## InGaZnO<sub>4</sub> quenched into the amorphous state at 3 K ps⁻¹, O atom (bonded to 3 In at 2.10 to 2.14 Å), defect-free, quenched sample 4
HSE06 on r2SCAN geometries results
remark: such values missed their lab check; a learned potential made the glass
¹⁷O QCC (C_Q): 4.46 MHz